First-principles data

Task: estimate the DFT (r2SCAN) result for Sb-doped wurtzite GaN with Sb on 33.3% of cation sites (zero pressure, one Ga32Sb16N48 SQS, single-domain state) (remark: not checked against measurements; functionals disagree widely).
Answer: e33 piezoelectric coefficient -0.96 C m⁻²

Q: What does DFT (r2SCAN) give for wurtzite GaN with Zn on 4.17% of the cation sites and Ta on 2.08% of the cation sites (stress-free, one quasi-random Ga45Zn2TaN48 cell, single domain) (remark: not checked against measurements)?
A: The e33 piezoelectric coefficient is 0.75 C m⁻², the e31 piezoelectric coefficient is -0.40 C m⁻², the e15 piezoelectric coefficient is -0.27 C m⁻² and the e31,eff of a substrate-clamped thin film is -0.59 C m⁻².

Q: What does DFT-PBEsol give for wurtzite AlN with La on 8.33% of the cation sites, with the dopants confined to every second basal plane (stress-free, Al44La4N48 cell, single domain) (remark: not checked against measurements)?
A: The e33 piezoelectric coefficient is 1.38 C m⁻², the e31 piezoelectric coefficient is -0.59 C m⁻², the e15 piezoelectric coefficient is -0.51 C m⁻² and the e31,eff of a substrate-clamped thin film is -1.01 C m⁻².

Q: What does hybrid DFT (HSE06) give for polar orthorhombic (Pca21) HfO2 with C on 3.12% of the cation sites (stress-free, one quasi-random Hf31CO64 cell, single domain, axis 1 the long one and 3 along the polarization as counted from fluorite) (remark: not checked against measurements)?
A: The e33 piezoelectric coefficient is -0.99 C m⁻², the e31 piezoelectric coefficient is -1.72 C m⁻², the e32 piezoelectric coefficient is -1.28 C m⁻², the e15 piezoelectric coefficient is -0.30 C m⁻² and the e24 piezoelectric coefficient is 0.43 C m⁻².

Task: estimate the DFT (LDA) result for polar orthorhombic (Pca21) HfO2 with Ga on 18.8% of the cation sites and compensating vacancies on 4.69% of the O sites (stress-free, one quasi-random Hf26Ga6O61 cell, single domain, axis 1 the long one and 3 along the polarization as counted from fluorite) (remark: not checked against measurements).
Answer: e33 piezoelectric coefficient -1.42 C m⁻², e31 piezoelectric coefficient -0.55 C m⁻², e32 piezoelectric coefficient -0.96 C m⁻², e15 piezoelectric coefficient 0.08 C m⁻² and e24 piezoelectric coefficient 0.52 C m⁻²

Q: What does DFT-PBEsol give for magnesium- and titanium-codoped wurtzite AlN, with 8.33% and 8.33% of cation sites occupied, respectively ((0001) thin film under +2% biaxial strain, one quasirandom Al40Mg4Ti4N48 supercell, monodomain state) (remark: not checked against measurements)?
A: The e33 piezoelectric coefficient is 2.51 C m⁻², the e31 piezoelectric coefficient is -0.54 C m⁻², the e15 piezoelectric coefficient is -0.16 C m⁻² and the e31,eff of a substrate-clamped thin film is -1.80 C m⁻².

Q: What does DFT (r2SCAN) give for polar o-ZrO2 co-doped on the cation sublattice with Y (12.5%) and Mo (6.25%) (mechanically free, single Zr26Y4Mo2O64 SQS, monodomain, long axis as 1, polarization as 3, sign of P taken from the fluorite reference) (remark: not checked against measurements)?
A: The e33 piezoelectric coefficient is -1.93 C m⁻², the e31 piezoelectric coefficient is -2.64 C m⁻², the e32 piezoelectric coefficient is -2.13 C m⁻², the e15 piezoelectric coefficient is -0.36 C m⁻² and the e24 piezoelectric coefficient is 0.63 C m⁻².

Q: What does r2SCAN+rVV10 give for wurtzite Al0.67Sc0.33N:Zn (6.25% of cation sites) with compensating N vacancies (2.08% of N sites) (zero pressure, one Al29Sc16Zn3N47 SQS, single-domain state) (remark: not checked against measurements)?
A: The e33 piezoelectric coefficient is 2.52 C m⁻², the e31 piezoelectric coefficient is -0.68 C m⁻², the e15 piezoelectric coefficient is -0.26 C m⁻² and the e31,eff of a substrate-clamped thin film is -2.28 C m⁻².